Calculated properties

formula  system  theory  remark  result
Cu2O(100) with 5.6 bridging OH per nm² (a model of copper's native oxide)  reaction [C4H9O3P]H* + MoCl5 → [C4H9O3P]MoCl4* + HCl at a full inhibitor layer of butylphosphonic acid (bound by BuPO3H2 + OH* → PC4H10O3* + H2O; 5.6 per nm²), 1.43 nm² cell  rev-vdW-DF2//r²SCAN+rVV10  not checked against measurements; from a constrained structure, not a true saddle; the adsorbed precursor is ionized, so this holds only at about one per cell  activation barrier (from the adsorbed state) 5.24 eV
vacancy-compensated Tb-doped Pca2₁ Hf0.5Zr0.5O2, Tb on 12.5% of cation sites and vacancies on 3.12% of O sites  fully relaxed (zero stress), one Hf14Zr14Tb4O62 SQS realization, single ferroelectric domain, Voigt axes 1 ∥ long lattice vector and 3 ∥ P counted from fluorite  DFT-PBEsol  not checked against measurements  elastic constant C44 69 GPa; elastic constant C55 57 GPa; elastic constant C66 93 GPa
HBr adsorbed on bare CoSi2(111), ending in a Si-Co-Si trilayer  coverage 0.91 per nm², intact  rev-vdW-DF2  not checked against measurements; at best metastable, as a reacted form is lower in r2SCAN+rVV10  adsorption energy (negative if bound) -0.23 eV
Ru(cyclo[C(CHCH3)CHCHCHCH]) adsorbed on Ru(10-11)  -  r²SCAN+rVV10//rev-vdW-DF2  the same calculation in rev-vdW-DF2 missed its lab check  formation energy (against Ru(s), CH4(g) and H2(g)) 6.01 eV
amorphous InGaZnO4  O atom (bonded to 2 In and 2 Zn; 3.78 Å from the defect) at interstitial H (charge -1; as H on metal; nearest metals Ga at 1.6 Å, Zn at 1.8 Å, Zn at 2.9 Å, Zn at 3.2 Å and Zn at 3.3 Å)  DFT-r2SCAN  such values missed their lab check; a learned potential made the glass; the structure isn't a minimum in HSE06; usually not the lowest form at this charge; the sign means little, as η is near 1  quadrupole coupling C_Q of ¹⁷O -1.89 MHz; field-gradient asymmetry η 0.99
gaseous Ta(NEt2)  name: (diethylamido)tantalum  B2GP-PLYP-D3(BJ)//ωB97X-D3(BJ)  spin-contaminated  electronic energy of the quintet relative to the triplet 0.47 eV
dehydrated a-SiO2 (strained, exposed Si sites, 1.4 free OH nm⁻²)  Cl atom (bonded to Al; one of 3 alike) of intact adsorbed AlCl3, coverage = 0.69/nm2  r²SCAN+rVV10  one small patch, and a learned potential made the glass; the surface is metastable, as it has a lower form; at best metastable, as a reacted form is lower  bond length Cl-Al 2.11 Å; height above the adsorbate-free surface's top heavy atom -1.4 Å
TiN(001)/monoclinic ZrO2(010)/TiN(001) capacitor with excess oxygen (5.5 atoms/nm²)  Zr atom (bonded to 8 O at 2.07 to 2.50 Å; 4.0 Å from the defect's centre; 3.1 Å into the monoclinic ZrO2(010) from the electrode's outer plane) at C on O's site (0.8 Å outside the electrode's outer plane) in a stack  PBEsol ΔSCF on r²SCAN geometries  atoms' shifts narrowly missed their lab check; one small model of the interface; includes a wider rearrangement of the stack; atoms move off their sites; a final state screened by an electron from the metal, up to 1 eV under the poorly screened one; the shift's zero is unsure by a few tenths of an eV  core-level Zr 3d binding-energy shift (relative to the mean line 3 to 5.5 Å from the metal in the monoclinic ZrO2(010) without the defect) 0.17 eV; initial-state part of the Zr 3d shift (relative to the mean line 3 to 5.5 Å from the metal in the monoclinic ZrO2(010) without the defect) 0.46 eV; final-state (screening) part of the Zr 3d shift (relative to the mean line 3 to 5.5 Å from the metal in the monoclinic ZrO2(010) without the defect) -0.29 eV
gas-phase silylation MoHCp(CO)3 + SiH4 → Mo(SiH3)Cp(CO)3 + H2  -  transition-state theory with Eckart tunneling on ωB97M-V//ωB97X-D3(BJ)  not checked against measurements; part of the path wasn't followed, so the barrier may be higher  log10 of the rate constant in cm³ molecule⁻¹ s⁻¹ (100 °C, high-pressure limit) -40.0; log10 of the rate constant in cm³ molecule⁻¹ s⁻¹ (200 °C, high-pressure limit) -34.2; log10 of the rate constant in cm³ molecule⁻¹ s⁻¹ (300 °C, high-pressure limit) -30.4; log10 of the rate constant in cm³ molecule⁻¹ s⁻¹ (400 °C, high-pressure limit) -27.6
the gas-phase ligand exchange HfI4 + AlH(CH3)2 → HfHI3 + Al(CH3)2I  -  ωB97X-D3(BJ)  -  Hf-H distance (new bond in the first product) 1.82 Å; Hf-H Mayer bond order (new bond in the first product) 0.99; Hirshfeld charge on the Hf in the first product 0.46 e; Al-I distance (new bond in the second product) 2.47 Å; Al-I Mayer bond order (new bond in the second product) 1.13; Hirshfeld charge on the Al in the second product 0.53 e
amorphous Ta2O5 film surface with an areal OH density of 4.7/nm²  reaction O-H* + HfCp(OMe)3 → O-Hf(C5H5)(OMe)2* + MeOH (HfCp(OMe)3 = (cyclopentadienyl)trimethoxohafnium), surface cell area 1.27 nm², p = 10 Pa  transition-state theory on ωB97M-V//r²SCAN+rVV10  r2SCAN+rVV10 missed its lab check on sticking probabilities; includes a rearrangement of the surface; one patch of a glass that a learned potential made; the slab has a lower form; with estimated vibrations  Arrhenius activation energy of the reaction from the adsorbed state (250 °C) 0.70 eV; log10 of the rate constant of the reaction from the adsorbed state in s⁻¹ (250 °C) 7.4
gaseous Rh(CO)(PH3)⁻  singlet, anion of: carbonyl(phosphine)rhodium  ωB97X-D3(BJ)  -  Hirshfeld charge on the Rh atom -0.31 e; Hirshfeld charge on the carbonyl ligand -0.45 e; Hirshfeld charge on the phosphine ligand -0.25 e